Calculated properties

[DD-PBE0 on HSE06 geometries] diamond cubic Si [Fd-3m], Ag on Si's site, charge 0, spin 1/2, about Cs symmetry, nucleus: Si with 3 Si at 2.32 to 2.35 Å and 1 Ag at 2.48 Å, 3.97 Å from the atom with the most spin (remark: not the lowest state that a search found; not HSE06's ground state; may be spin-contaminated; sensitive to the k-mesh; rough, as it's sensitive to the k-mesh; the isotropic part lacks core polarization): A_iso(²⁹Si) = 114 MHz, anisotropic ²⁹Si hyperfine constant b (A∥ = a + 2b) = 33.0 MHz
[r2SCAN on HSE06 geometries] β-Si₃N₄, Hᵢ–P(Si) complex, charge -1, spin 1/2, about C1 symmetry, nucleus: Si with 4 N at 1.72 to 1.74 Å, 2.59 Å from the atom with the most spin (remark: this charge is never the stable one; the isotropic part lacks core polarization): A_iso(²⁹Si) = -13.8 MHz, anisotropic ²⁹Si hyperfine constant b (A∥ = a + 2b) = -1.73 MHz
[PBEsol on HSE06 geometries] 4H-SiC [P6₃mc, #186], Oᵢ–Al(Si) complex, 4H polytype, charge 0, spin 1/2, on the quasi-cubic site of Si, about Cs symmetry, nucleus: Si with 1 O at 1.67 Å and 3 C at 1.83 to 1.85 Å, 2.63 Å from the atom with the most spin (remark: the isotropic part lacks core polarization): A_iso(²⁹Si) = -49.8 MHz, anisotropic ²⁹Si hyperfine constant b (A∥ = a + 2b) = -3.59 MHz
[DD-PBE0 on HSE06 geometries] alpha-quartz SiO₂ [P3₂21, #154], Cuᵢ–C(Si) complex, charge 0, spin 1/2, about C2 symmetry, nucleus: Si with 4 O at 1.58 to 1.63 Å, 3.09 Å from the atom with the most spin, mean of 2 alike (remark: the isotropic part lacks core polarization): A_iso(²⁹Si) = -0.01 MHz, anisotropic ²⁹Si hyperfine constant b (A∥ = a + 2b) = -0.75 MHz
[PBEsol on HSE06 geometries] sinoite (Si₂N₂O), Cu(Si) center, charge -1, spin 1, about C1 symmetry, nucleus: Si with 1 O at 1.63 Å and 3 N at 1.69 to 1.74 Å, 3.14 Å from the atom with the most spin (remark: the isotropic part lacks core polarization): A_iso(²⁹Si) = 5.67 MHz, anisotropic ²⁹Si hyperfine constant b (A∥ = a + 2b) = -0.60 MHz